First-principles data

## Pd$_{3}$Ag$_{2}$Se$_{2}$ (#12)
r²SCAN results
ε$_{2}$ at 3 eV excluding the intraband (Drude) term: 8.9
ε$_{2}$ at 5 eV excluding the intraband (Drude) term: 6.2

## La2CuZn4Al3 (P-4m2)
r²SCAN results
d$_{NN}$(Zn–Al): 2.52 Å
d$_{NN}$(Cu–Zn): 2.53 Å
d$_{NN}$(La–Al): 3.30 Å

## AuZn$_{12}$Ga$_{6}$ (#148)
r²SCAN results
total DOS at the Fermi energy calculated with SOC: 0.30 per eV per atom

## Ba$_{2}$Fe$_{11}$Ge$_{2}$O$_{22}$ (#164)
r2SCAN+U results
Bader partial charge averaged over Ba sites: 1.64 e
Bader partial charge averaged over Fe sites: 1.87 e
Bader partial charge averaged over Ge sites: 2.39 e
Bader partial charge averaged over O sites: -1.30 e

## PtO$_{2}$ (#166)
r2SCAN+rVV10 results
E$_{coh}$ with spin-orbit coupling: 4.39 eV atom⁻¹

## CmClF$_{2}$ (#63)
r2SCAN shifted to the HSE06 gap results
RI at 589 nm (along a): 1.78
refractive index for 589 nm light polarised parallel to the b-axis: 1.83
refractive index along the c axis at 589 nm: 1.72

## BaAu4Al (C2/m)
r²SCAN results
n(Ba 5p) per atom summed over filled states: 6.0
barium 5p band centre (filled states only, Fermi level at zero): -13.93 eV
n(Au 5d) per atom summed over filled states: 9.7
gold 5d band centre (filled states only, Fermi level at zero): -4.60 eV
n(Al 3p) per atom summed over filled states: 2.6
aluminum 3p band centre (filled states only, Fermi level at zero): -3.87 eV

## Y$_{3}$Ag$_{4}$Zn$_{2}$ (#12)
r²SCAN results
color coordinate L*: 85
a* value: -3
yellowness (b*): 18
metric chroma C*$_{ab}$: 18

## Ca$_{6}$Ag$_{5}$Al (#71)
r²SCAN results
spectral width of the hyperbolic regime: 0.00 eV
mean ε2 over 800–2500 nm (interband only, no Drude term): 23

## Cs$_{2}$SiCl$_{6}$ (#225)
r2SCAN+rVV10 results
d$_{NN}$(Si–Cl): 2.23 Å
d$_{NN}$(Cs–Cl): 3.58 Å

## NbNi2Zn (Fm-3m)
r²SCAN results
n(Nb 4d) per atom summed over filled states: 4.6
niobium 4d band centre (filled states only, Fermi level at zero): -2.96 eV
n(Ni 3d) per atom summed over filled states: 8.8
nickel 3d band centre (filled states only, Fermi level at zero): -2.24 eV
n(Zn 3d) per atom summed over filled states: 9.9
zinc 3d band centre (filled states only, Fermi level at zero): -7.31 eV

## KNa$_{4}$H$_{5}$ (#12)
r2SCAN with spin–orbit coupling results
energy separation of the spin-split valence bands: 0.00 meV
α (VB spin splitting): 0.00 eV Å
spin-splitting energy ΔE (CB): 0.00 meV
conduction-band spin-splitting coefficient α: 0.00 eV Å

## KLiV$_{2}$O$_{6}$ (#15)
r2SCAN shifted to the HSE06 gap results
static index of refraction (electronic only): 1.86
high-frequency relative permittivity: 3.46
refractive index at 589 nm: 1.91
long-wavelength refractive-index anisotropy: 0.113
Δn at 589 nm: 0.117
Abbe number: 23

## CsLiLa$_{2}$O$_{4}$ (#63)
r2SCAN shifted to the HSE06 gap results
optical absorption edge at 1 μm⁻¹ (direct transitions only): 4.97 eV
calculated excess of the optical onset over the energy gap: 0.39 eV
optical absorption edge at 10 μm⁻¹ (direct transitions only): 5.50 eV
coefficient of direct absorption for 589 nm light: 0.00 per μm
maximum theoretical PV efficiency for a 0.5-micrometer-thick absorber (direct absorption only): 0.0 %

## MgPd2 (C2/m)
r²SCAN results
color coordinate L*: 82
a* value: 0.00
yellowness (b*): 4
metric chroma C*$_{ab}$: 4

## Zn$_{2}$GaO$_{2}$N (#36)
r²SCAN results
hydrostatic pressure coefficient of the energy gap: 19.3 meV/GPa
calculated hydrostatic deformation potential of the gap (dE_g/dlnV): -3.08 eV
calculated direct-gap volume deformation potential a$_{V}$: -3.08 eV
hydrostatic bulk modulus: 160 GPa

## Na$_{2}$Gd$_{2}$Ti$_{3}$O$_{10}$ (#139)
r²SCAN results
D$_{calc}$: 5.40 g cm⁻³

## Sc$_{2}$Pd$_{2}$Ga (#71)
r²SCAN results
n(Sc 3d) per atom summed over filled states: 1.7
scandium 3d band centre (filled states only, Fermi level at zero): -2.22 eV
n(Pd 4d) per atom summed over filled states: 9.2
palladium 4d band centre (filled states only, Fermi level at zero): -3.88 eV
n(Ga 4s) per atom summed over filled states: 1.3
gallium 4s band centre (filled states only, Fermi level at zero): -6.82 eV

## CoInPaS$_{3}$ (#63)
r²SCAN results
magnetization M: 0.17 μ_B/atom

## Rb$_{6}$UMo$_{4}$O$_{18}$ (#15)
r²SCAN results
electron DOS mass m$_{de}$: 27 m_e
N$_{c}$ at 300 K: 3.4e+21 cm^-3
energy difference between the first and second conduction bands: 0.00 eV
m$_{h}$: 11 m_e
density of states effective mass of holes: 6.2 m_e
300 K effective density of valence-band states N$_{V}$: 3.8e+20 cm^-3

## W$_{2}$Mo$_{9}$ (#12)
r²SCAN results
ε$_{2}$ at 0.5 eV excluding the intraband (Drude) term: 19
ε$_{2}$ at 0.75 eV excluding the intraband (Drude) term: 20
ε$_{2}$ at 1 eV excluding the intraband (Drude) term: 21
ε$_{2}$ at 1.25 eV excluding the intraband (Drude) term: 18
ε$_{2}$ at 1.5 eV excluding the intraband (Drude) term: 21
ε$_{2}$ at 2 eV excluding the intraband (Drude) term: 30

## KSi$_{2}$O$_{3}$N (#182)
r²SCAN results
magnitude of the N quadrupole coupling constant: 1.71 MHz
highest-frequency N NQR line: 1.28 MHz

## Pb$_{2}$EuI$_{6}$ (#166)
r2SCAN+rVV10 results
calculated band-gap energy: 0.44 eV

## CeLi$_{2}$Cs$_{3}$Cl$_{9}$ (P$\bar{3}$m1)
r2SCAN+rVV10 results
electron DOS mass m$_{de}$: 31 m_e
N$_{c}$ at 300 K: 4.4e+21 cm^-3
energy difference between the first and second conduction bands: 0.18 eV
m$_{h}$: 2.9 m_e
density of states effective mass of holes: 6.4 m_e
300 K effective density of valence-band states N$_{V}$: 4.1e+20 cm^-3

## Co$_{2}$TaTe$_{3}$ (#11)
r2SCAN+rVV10 results
DOS at the Fermi level: 0.25 per eV per atom

## RbMgPuTe$_{3}$ (#11)
HSE results
calculated band-gap energy: 1.83 eV

## C$_{11}$H$_{11}$N$_{9}$O$_{3}$ (#2)
r2SCAN+rVV10 shifted to the HSE06 gap results
static index of refraction (electronic only): 1.83
high-frequency relative permittivity: 3.36
refractive index at 589 nm: 1.90
long-wavelength refractive-index anisotropy: 0.534
Δn at 589 nm: 0.632
Abbe number: 15

## La$_{3}$Pt$_{2}$Zn$_{2}$Ge$_{4}$ (#71)
r²SCAN results
Bader partial charge averaged over La sites: 1.62 e
Bader partial charge averaged over Pt sites: -1.33 e
Bader partial charge averaged over Zn sites: 0.07 e
Bader partial charge averaged over Ge sites: -0.58 e

## Pd$_{7}$Cu$_{2}$ (#162)
r²SCAN results
worst-axis resistivity scaling figure of merit ρ$_{0}$ × λ: 8.42 ×10⁻¹⁶ Ω m²

## Zr$_{3}$Al$_{3}$C (#227)
r²SCAN results
450 nm reflectance: 48 %
550 nm reflectance: 46 %
633 nm reflectance: 45 %
650 nm reflectance: 44 %

## VCoPt (#63)
r²SCAN results
size of the spin moment per vanadium atom with spin-orbit interaction included: 1.32 μ_B
size of the spin moment per cobalt atom with spin-orbit interaction included: 1.74 μ_B

## HgRu$_{2}$O$_{6}$ (#162)
r2SCAN shifted to the HSE06 gap results
calculated excess of the optical onset over the energy gap: 0.25 eV
optical absorption edge at 10 μm⁻¹ (direct transitions only): 1.96 eV
coefficient of direct absorption for 589 nm light: 16 per μm
maximum theoretical PV efficiency for a 0.5-micrometer-thick absorber (direct absorption only): 24.1 %